reaction NiCp(NO)(g) + 5/2 SiH2I2(g) → NiSi(s) + cyclo[CH(SiI3)CHCHCHCH](g) + 1/2 SiI2(g) + 1/2 I2(g) + NH3(g) + H2O(g) by rev-vdW-DF2 (remark: this method missed its lab check, putting depositions too far uphill) -> electronic energy of reaction -3.29 eV, reaction free energy ΔG(T = 200 °C, pi = 1 bar for each gas) -3.14 eV, reaction free energy ΔG(T = 300 °C, pi = 1 bar for each gas) -3.18 eV, reaction free energy ΔG(T = 400 °C, pi = 1 bar for each gas) -3.23 eV
antipolar Pbca-Hf0.5Zr0.5O2 with 6.25% of the host cations replaced by barium and 12.5% by niobium, stress-free, one quasi-random Hf13Zr13Nb4Ba2O64 cell by DFT (LDA) (remark: not checked against measurements) -> calculated electronic band gap (counting any defect levels) 2.43 eV
α-cristobalite SiO2(101) with 4.9 single silanols per nm², band of the symmetric C-H stretch of CH3 bonded to O (3 modes per cell) at the reacting site before the step O-Hf(OMe)3* + H2S → O-Hf(OMe)2(SH)* + MeOH (earlier: Hf(OMe)4 monomer binds at O-H and loses OMe as MeOH), 1.6 nm² cell by rev-vdW-DF2 -> average length of the bonds undergoing the stretching vibration 1.104 Å
B2Ti (P6/mmm, no. 191), N in an interstitial position (N_i), another low site, N next to 2 B, 1.10 Å from the nearest ideal B site by DFT-r2SCAN -> partial charge on nitrogen from Bader analysis -2.10 e, V_Bader(N) 9.1 Å^3
gaseous ReOCl, name: chlorooxorhenium by binary-encounter-Bethe (BEB) theory on G0W0 levels//ωB97X-D3(BJ) (remark: not checked against measurements) -> total EI cross section (70 eV) 10.4 Å², total EI cross section (100 eV) 10.2 Å², total EI cross section (200 eV) 8.14 Å², total EI cross section (500 eV) 4.83 Å², total EI cross section (1000 eV) 2.94 Å²
fcc Ni, migration of the Ge_Ni–Vac_Ni pair, path: the lowest for long-range travel by DFT-PBEsol (remark: the same calculation in RPBE missed its lab check) -> ΔVm (> 0 if the migration barrier rises under compression) 1.7 Å^3, biaxial strain sensitivity of the activation energy for migration, (111) plane, tension positive, signed minimum over orientations -40 meV/%, maximum ∂Em/∂ε_biax over orientations, (111) plane, tensile strain positive -19 meV/%, min. dE_m/dε over orientations (uniaxial stress ∥ [100], tensile ε > 0) -82 meV/%, maximum strain derivative of the migration barrier over orientations, uniaxial stress along [100] (tensile strain positive) 31 meV/%
amorphous indium gallium oxide with an atomic In:Ga ratio of 1:2, O atom (of a hydroxyl; neighbours Ga at 1.96 Å (which has 5 O), In at 2.18 Å (6 O), In at 2.60 Å (4 O); H at 0.979 Å; 0.98 Å from the defect) at interstitial H (charge -1; as a hydroxyl; nearest metals Ga at 2.5 Å, In at 2.7 Å, Ga at 3.1 Å, In at 3.2 Å and Ga at 3.2 Å) by DFT-r2SCAN (remark: not checked against measurements; a learned potential made the glass; the structure isn't a minimum in HSE06; metals trap two of the electrons, and in HSE06 such forms are almost never as stable as charge +1; includes a lasting rearrangement of the glass; without the cell's charged background, about 0.2 eV higher per unit of positive charge; with the core hole its sign may differ) -> initial-state O 1s core-level shift (CLS) from the mean O binding energy in the defect-free film 0.25 eV, initial-state O 1s core-level binding energy shift relative to the same atom in the defect-free structure 0.48 eV
CdMg3Te4 (P-43m, no. 215), B substituting for Te (B_Te), an ordered alloy by r2SCAN+rVV10 with HSE06 band edges (remark: a charge may not be stable; a further charge may be stable) -> q_max (stable charge states) 4 e
thermal ALD of ScSi on Sc/Si-terminated ScSi(010) (axes c < a < b) from Sc(Me-amd)3, then SiH2I2, doses: 10 Pa for 2 s then 100 Pa for 10 s, with 5 s purges, Me-amd: N,N'-dimethylacetamidinate by a mean-field microkinetic model on optB88-vdW//rev-vdW-DF2 (worse than guessing on published processes) (remark: this model missed its lab check; the model has no silicide that is richer in Si; the model has no sink for the precursor's carbon, so any that stays limits growth; some by-products' volatility is assumed; no growth of ScSi, with solid SiC favoured; that may be false, as this functional puts deposition too far uphill) -> net growth per cycle (GPC) of Sc at 100 °C 0.00 atoms/nm², net growth per cycle (GPC) of Sc at 300 °C 0.00 atoms/nm², net growth per cycle (GPC) of Sc at 400 °C 0.017 atoms/nm²
monoclinic HfO2, defect pair of F in an interstitial position and Ti substituting for Hf (F_i–Ti_Hf), charge -2, spin 1/2, about C1 symmetry, nucleus: F with 3 Hf at 2.19 to 2.37 Å and 5 O at 2.28 to 2.52 Å, part of the defect, 3.25 Å from the atom with the most spin by r2SCAN on HSE06 geometries -> Voronoi atomic spin population ρ 0.004 electrons
bare, unpassivated (101) surface of the anatase polymorph of TiO2, surface O atom (bonded to 2 Ti, and to Mg of the adsorbate; level with the adsorbate-free surface's top heavy atom; one of 2 alike) beside intact adsorbed MgCp2, coverage 0.86 per nm² by PBEsol ΔSCF on r2SCAN+rVV10 geometries (remark: its lab check passed, but had no case like this; partly dissociated, with a bond stretched by over 18%) -> O 1s core-level binding energy (CLBE, from the surface's pre-adsorption vacuum level, aligned to one measured peak) 535.65 eV, O 1s core-level shift with respect to the substrate line -0.01 eV
W substituting for Al at the Σ9 (221)[1-10] symmetric tilt grain boundary in CsCl-type RuAl, one solute atom per 0.80 nm² by RPBE (remark: not checked against measurements; the fracture surfaces are metastable) -> solute-induced change in the work of separation per solute atom in the Rice-Wang model, lowest-energy site on either fracture surface (negative = embrittling) -0.23 eV
gas-phase abstraction Cu(Me-amd) + H → Cu(CH3NC(CH2)NCH3) + H2, Me-amd: N,N'-dimethylacetamidinate by PW6B95-D3(BJ)//ωB97X-D3(BJ) (remark: the same calculation in ωB97M-V missed its lab check on transition metals' reaction enthalpies) -> 298 K reaction enthalpy -32.7 kJ mol⁻¹
molecular O2 interstitial defect in a-Ga2O3, mean over sites beside voids by DD-PBE0 (remark: a learned potential made the glass; not checked against measurements; only 4 of 8 sites gave a value; it may sooner change its charge at most sites; a lower hop is often missed; one hop doesn't show how mobile it is; the sites that gave a value needn't be typical) -> lowest single-hop migration barrier of O2 in charge state 0 2.85 eV
thermal Ir ALD process (precursor: Ir(C2H4)2(C5H5), reactant: H2O, substrate: Ir(111)), doses: 10 Pa for 2 s then 100 Pa for 10 s, with 5 s purges by a mean-field microkinetic model on r2SCAN+rVV10//rev-vdW-DF2 (worse than guessing on published processes) (remark: this model missed its lab check; the model has no sink for the precursor's carbon, so any that stays limits growth) -> lower limit of the ALD temperature window (scanned from 50 to 400 °C) 400 °C
thermal ALD cycle CoCl2 / purge / HCOOH / purge for Co on Co(0001), doses: 10 Pa for 2 s then 100 Pa for 10 s, with 5 s purges by a mean-field microkinetic model on rev-vdW-DF2 (worse than guessing on published processes) (remark: this model missed its lab check; growth may be false or begin too cold, as the functionals may put it too far downhill; may miss an oxide, with no Hubbard U; by-products leave only because the model's crowding weakens their binding; unlimited, CVD-like growth from an endless supply of gas) -> net growth per cycle (GPC) of Co at 300 °C 0.25 atoms/nm²
clean TiN(100), Ni atom (in C5H5Ni; bonded to 5 C, and to N of the surface) of reacted NiCp2 (split into C5H5Ni (on N) and C5H5 (on Ti)), coverage 0.86 per nm² by r2SCAN ΔSCF on r2SCAN+rVV10 geometries (remark: its lab check passed, but had no case like this; its calibration, in a metal, may not carry over; other products may be lower; less sure for a transition metal in a compound) -> Ni 2p3/2 binding energy (referenced to the Fermi level, calibrated to one measured line) 852.70 eV
cubic AsGa, defect pair of a vacant As site and Zn substituting for Ga (Vac_As–Zn_Ga), net spin 0 μB at charge +2 and 1 μB at charge +1 by DFT-HSE06 (remark: one charge is never the lowest (negative U); such energies were too low in their lab check) -> Eem^vert (e⁻ capture, initial q = +2) 0.46 eV, E_abs for hole photoemission to the valence band from q = +2 (vertical) 0.89 eV
Ga–O bond cleavage in Ga(OH)2(H2O)-OGa(OH)2(H2O) (a cluster model of Ga2O3) by H3PO4 in aqueous solution, 3 further explicit waters, etchant at 1 mol/L, a path on which the metal first binds the new group by ωB97M-V/C-PCM//B3LYP-D4 (remark: this method missed its lab check; the change with temperature is unreliable; the metal has fewer neighbors than in many solids, so may react far more easily than its film; the metal may hold too few waters; ωB97M-V's barriers on metals are below measured ones; forms with a further bridge, which can be much lower, were left out) -> lg(k/s⁻¹) per bond from Eyring theory at 80 °C and c(etchant) = 1 mol/L 7.6, lg(k/s⁻¹) per bond from Eyring theory at 160 °C and c(etchant) = 1 mol/L 8.6
surface reaction CH3OH_ads → CH3O_ads + H_ads on Ru(10-15) with 8.9 × 10¹⁴ cm⁻² of preadsorbed CO, 1.35 nm² cell by harmonic transition-state theory on rev-vdW-DF2 (remark: this method missed its lab check on clean surfaces' barriers; the layer rearranges into a higher form than its reference, and a lower one may exist; the search may have missed a lower arrangement of the layer) -> log10 of the forward rate coefficient in s⁻¹ at 200 °C 8.8, log10 of the forward rate coefficient in s⁻¹ at 300 °C 9.6, log10 of the forward rate coefficient in s⁻¹ at 400 °C 10.2, base-10 logarithm of the per-site reverse rate constant in s⁻¹ at 300 °C and unit coverages 5.3
alpha-Al2O3 (R-3c), Y on Al's site next to a vacancy of O, net spin 0 μB at charge +2 and 1 μB at charge +1, in a metastable form at charge +1 by DD-r2SCAN (remark: such values missed their lab check) -> relaxation energy in charge state +2, from the equilibrium geometry of charge state +1 1.54 eV, Huang–Rhys factor S for relaxation in charge state +2 from the geometry of charge state +1 23, ħω_eff, charge state q = +2, along the +2/+1 configuration coordinate 59 meV, relaxation energy in charge state +1, from the equilibrium geometry of charge state +2 1.52 eV, Huang–Rhys factor S for relaxation in charge state +1 from the geometry of charge state +2 23, ħω_eff, charge state q = +1, along the +2/+1 configuration coordinate 59 meV
h-BN, defect pair of a N-on-B antisite and Be substituting for B (N_B–Be_B), at the measured lattice, charge +1, Cs symmetry by DFT-PBEsol -> smallest bond length r(N–N) in the defect center 1.298 Å, mean separation of the defect's beryllium atom from 2 neighbouring nitrogen atoms 1.525 Å
reaction of SnH2Cl2 with H2 to form SnH3Cl and HCl in the gas phase by transition-state theory with Eckart tunneling on r2SCAN-D4//ωB97X-D3(BJ) (remark: the same calculation in ωB97M-V missed its lab check on rates) -> log₁₀ of the second-order rate constant (cm³ molecule⁻¹ s⁻¹) in the infinite-pressure limit at 100 °C -33.8, log₁₀ of the second-order rate constant (cm³ molecule⁻¹ s⁻¹) in the infinite-pressure limit at 200 °C -29.1, log₁₀ of the second-order rate constant (cm³ molecule⁻¹ s⁻¹) in the infinite-pressure limit at 300 °C -26.1, log₁₀ of the second-order rate constant (cm³ molecule⁻¹ s⁻¹) in the infinite-pressure limit at 400 °C -23.9
monoclinic O2Zr (P2_1/c, no. 14), defect pair of N substituting for O and Ca substituting for Zr (N_O–Ca_Zr), in its lowest form at each charge by DD-r2SCAN (remark: the supercell may bias an open shell's anisotropy; not checked against measurements) -> lowest principal value of the defect elastic dipole, q = +1, Fermi energy at the valence-band maximum (expansion positive) 10.0 eV, intermediate principal component of the defect elastic dipole in charge state +1, Fermi energy at the valence-band maximum, positive for a defect that expands the host 12.5 eV, highest principal component of the elastic dipole tensor, P_max (charge state +1, Fermi level at the valence band maximum, positive for expansion of the host) 17.9 eV
gas-phase dissociative ionization e⁻ + SbCl3(PMe3) → SbCl3 + PMe3⁺ + 2 e⁻ by CCSD(T)//ωB97X-D3(BJ) (remark: not checked against measurements) -> thermochemical threshold at 0 K 8.36 eV
amorphous gallium zinc oxide with an atomic Ga:Zn ratio of 5:1, O atom (bonded to 1 Ga and 2 Zn; to 2 Ga and 1 Zn without the defect; 3.86 Å from the defect) at an O vacancy holding one H (charge +1; as H on metal; the missing O was bonded to 2 Ga and 1 Zn; nearest metals Ga at 2.0 Å, Ga at 2.0 Å, Zn at 2.6 Å, Ga at 3.1 Å and Ga at 3.3 Å) by LAK on r2SCAN geometries (remark: such values missed their lab check; a learned potential made the glass) -> ¹⁷O NMR quadrupolar coupling parameter C_Q 4.00 MHz
4H-CSi, Rh substituting for Si (Rh_Si), 4H polytype, charge -1, spin 1, on the hexagonal site of Si, about Cs symmetry, nucleus: Si with 4 C at 1.85 to 1.89 Å, 3.08 Å from the atom with the most spin, mean of 2 alike by DFT-HSE06 (remark: the ground state is unsure; the isotropic part lacks core polarization) -> ²⁹Si isotropic hf coupling (Axx + Ayy + Azz)/3 -8.50 MHz, ²⁹Si dipolar hyperfine coupling T (A∥ = a_iso + 2T) -0.45 MHz
Nb5 cluster adsorbed on the bare (100) surface of distorted cubic TaN, unreacted with the surface by RPBE (remark: the same calculation in r2SCAN+rVV10 missed its lab check; rests on an intact structure that is metastable against reacting with the surface; a soft, vacancy-free slab, unlike the real crystal) -> energy of the heaped or upright form relative to the flat-lying form 0.20 eV
aqueous cleavage of the Si-H bond of SiH(CH3)2-H (a cluster model of hydrogen-rich SiC or SiCO) by HF, 3 further explicit waters, etchant at 1 mol/L, direct path with no adduct by ωB97M-V/SMD//B3LYP-D4 (remark: this method missed its lab check; the change with temperature is unreliable) -> maximum Gibbs energy rise from the reactants or any minimum to a later transition state at 80 °C 116.6 kJ mol⁻¹, lg(k/s⁻¹) per bond from Eyring theory at 80 °C and c(etchant) = 1 mol/L -4.4
amorphous indium zinc oxide with an atomic In:Zn ratio of 1:3, O atom (bonded to 1 In and 3 Zn; 2.56 Å from the defect) at an O vacancy with one H 2.2 Å away (charge -1; as H on metal; the missing O was bonded to 1 In and 3 Zn; the metals nearest to the vacant site are Zn at 1.6 Å, In at 1.9 Å, Zn at 2.1 Å, Zn at 2.2 Å and Zn at 3.2 Å) by HSE06 on r2SCAN geometries (remark: such values missed their lab check; a learned potential made the glass; the structure isn't a minimum in HSE06; it may ionize in a larger cell; metals trap two of the electrons, and in HSE06 such forms are almost never as stable as charge +1; the sign means little, as η is near 1) -> ¹⁷O NMR quadrupolar coupling parameter C_Q -2.14 MHz
hexagonal La2O3 (P-3m1), N on O's site, net spin 0 μB at charge +7 and 1 μB at charge +6, in a metastable form at charge +7 by DFT-r2SCAN (remark: it has rearranged away from the named sites; one charge is never the lowest (negative U); an unsure charge correction; one charge would lose its carrier to a band; the host also self-traps holes; such energies were too low in their lab check) -> E_abs for hole photoemission to the valence band from q = +7 (vertical) 0.72 eV
amorphous indium gallium oxide with an atomic In:Ga ratio of 1:1, O atom (bonded to 1 In and 2 Ga at 1.86 to 2.09 Å), defect-free, quenched sample 8 by LAK on r2SCAN geometries (remark: such values missed their lab check; a learned potential made the glass) -> ¹⁷O NMR quadrupolar coupling parameter C_Q 5.39 MHz